Calculated properties

Calculations on YbV(AsO4)2 (space group C2/m) with r²SCAN+U yield an average Yb Bader charge of 2.17 e, an average V Bader charge of 2.09 e, an average As Bader charge of 2.85 e and an average O Bader charge of -1.24 e. With r²SCAN+rVV10, we obtain for C2H6N2O (space group P21/c) an average C Bader charge of 1.19 e, an average H Bader charge of 0.25 e, an average O Bader charge of -1.30 e and an average N Bader charge of -1.30 e. With r2SCAN, we obtain for FePdAu (space group #63) an average Fe Bader charge of 0.70 e, an average Pd Bader charge of -0.36 e and an average Au Bader charge of -0.34 e. With r2SCAN, we obtain for YPt2AlSi (space group #129) an average Y Bader charge of 1.83 e, an average Pt Bader charge of -2.32 e, an average Al Bader charge of 1.88 e and an average Si Bader charge of 0.94 e. With r2SCAN, we obtain for Hf4AlC2 (space group #63) an average Hf Bader charge of 1.46 e, an average Al Bader charge of -1.37 e and an average C Bader charge of -2.23 e. Calculations on C12H23BrO3 (space group #2) with r²SCAN+rVV10 yield an average C Bader charge of 0.18 e, an average H Bader charge of 0.07 e, an average O Bader charge of -1.17 e and an average Br Bader charge of -0.21 e. Calculations on Ta3Ru5 (space group #55) with r2SCAN yield an average Ta Bader charge of 1.38 e and an average Ru Bader charge of -0.83 e. With r2SCAN, we obtain for CuGaAl (space group #131) an average Cu Bader charge of -1.65 e, an average Ga Bader charge of 0.07 e and an average Al Bader charge of 1.58 e. With r²SCAN+rVV10, we obtain for Na4Cd3(CO3)4(OH)2 (space group #14) an average Na Bader charge of 0.89 e, an average Cd Bader charge of 1.39 e, an average H Bader charge of 0.61 e, an average C Bader charge of 2.34 e and an average O Bader charge of -1.31 e. Calculations on Ni20Zn3B6 (space group #225) with r2SCAN yield an average Ni Bader charge of 0.02 e, an average Zn Bader charge of 0.46 e and an average B Bader charge of -0.30 e. Calculations on KTlMnBr4 (space group #11) with r²SCAN+U+rVV10 yield an average K Bader charge of 0.85 e, an average Tl Bader charge of 0.72 e, an average Mn Bader charge of 1.27 e and an average Br Bader charge of -0.71 e. Calculations on Cu3Mn3S8 (space group #166) with r2SCAN yield an average Cu Bader charge of 0.68 e, an average Mn Bader charge of 1.34 e and an average S Bader charge of -0.76 e. Calculations on Mg6PdCd2 (space group #189) with r2SCAN yield an average Mg Bader charge of 1.40 e, an average Pd Bader charge of -3.68 e and an average Cd Bader charge of -2.37 e. With r2SCAN, we obtain for SrSc4Si5O17 (space group #11) an average Sr Bader charge of 1.69 e, an average Sc Bader charge of 2.17 e, an average Si Bader charge of 3.33 e and an average O Bader charge of -1.59 e. Calculations on K2AgNiBr6 (space group #87) with r²SCAN+U+rVV10 yield an average K Bader charge of 0.87 e, an average Ag Bader charge of 0.65 e, an average Ni Bader charge of 0.99 e and an average Br Bader charge of -0.56 e. With r2SCAN, we obtain for CsCdPO4 (space group #4) an average Cs Bader charge of 0.90 e, an average Cd Bader charge of 1.36 e, an average P Bader charge of 3.85 e and an average O Bader charge of -1.53 e.